Simulation summary

## dissociative electron attachment to gas-phase C2F2 yielding CF⁻ + CF, parent molecule: difluoroacetylene
r2SCAN-D4//ωB97X-D3(BJ) results
remark: not checked against measurements
thermochemical threshold energy at 0 K: 4.19 eV

## silicon-I, Sn–Si defect pair (Sn(Si)–Si(i)), net spin 1 μB at charge +1 and 0 μB at charge 0, in a metastable form at charge +1
DD-r2SCAN results
remark: one charge is never the lowest (negative U); it has rearranged away from the named sites; the pair isn't bound at some charges
mass-weighted displacement ΔQ between the charge states (+1/0): 8.88 amu^½ Å
largest displacement of an atom between the charge states (+1/0): 1.28 Å

## reaction Ru(CH2C(CH)CH2)(CO)3* → Ru(CO)3* + CH2C(CH)CH2* on Ru/Si-terminated CsCl-type RuSi(110)
harmonic transition-state theory on optB88-vdW//rev-vdW-DF2 results
remark: the same calculation in rev-vdW-DF2 missed its lab check on barriers
log10 of the forward rate constant in s⁻¹ (200 °C): 2.8
log10 of the forward rate constant in s⁻¹ (300 °C): 4.5
log10 of the forward rate constant in s⁻¹ (400 °C): 5.8
log10 of the backward rate constant in s⁻¹ (300 °C, per site at unit coverages): 4.3

## amorphous Ga-Zn-O with Ga:Zn = 1:2, Ga atom (bonded to 5 O at 1.89 to 2.12 Å), defect-free, quenched sample 1
r2SCAN with semicore states results
remark: such values missed their lab check; a learned potential made the glass
quadrupole coupling C_Q of ⁷¹Ga: -25.3 MHz